formula; space group; functional; result
HgSeTeZn; R3m; PET-OMAD-S (machine-learned potential); second-order elastic constant C44 15.61 GPa
Ge₄SeTe₃; R3m; PET-OMAD-S (machine-learned potential); "second-order elastic constant C44 40.14 GPa; maximum zone-centre phonon frequency ω_max of the modelled cell 155.7 cm-1; mixing energy relative to GeTe and GeSe in the R3m structure 12.80 meV per atom; Poisson's ratio (Voigt–Reuss–Hill average) 0.240; longitudinal sound speed in the polycrystalline material 3.472 km s⁻¹; isotropic aggregate V_S 2.030 km s⁻¹"
PtCuAl4; P4/mmm; PET-MAD-S 1.6 (machine-learned potential); "second-order elastic constant C44 53.37 GPa; Poisson's ratio (Voigt–Reuss–Hill average) 0.308; longitudinal sound speed in the polycrystalline material 5.287 km s⁻¹; isotropic aggregate V_S 2.786 km s⁻¹; Debye temperature from elastic constants 363.1 K"
O₆SnSr₂Ti; P4/mmm; rigid-ion Morse (force field); second-order elastic constant C44 104.0 GPa
B₂BaO₇Sc₂; R32; DFT (PBEsol); "second-order elastic constant C44 7.16 GPa; maximum zone-centre phonon frequency ω_max of the modelled cell 1226 cm-1; Poisson's ratio (Voigt–Reuss–Hill average) 0.401; longitudinal sound speed in the polycrystalline material 5.816 km s⁻¹; isotropic aggregate V_S 2.370 km s⁻¹; Debye temperature from elastic constants 307.8 K"
Au₂Ni₃; R3̄m; EAM (force field); second-order elastic constant C44 37.59 GPa
YLuAsBi; R3m; PET-OMAD-S (machine-learned potential); "second-order elastic constant C44 49.42 GPa; Poisson's ratio (Voigt–Reuss–Hill average) 0.299; longitudinal sound speed in the polycrystalline material 3.374 km s⁻¹; isotropic aggregate V_S 1.805 km s⁻¹; Debye temperature from elastic constants 201.9 K"
Al₂GaP₃; P3m1; GFN1-xTB (tight binding); second-order elastic constant C44 31.59 GPa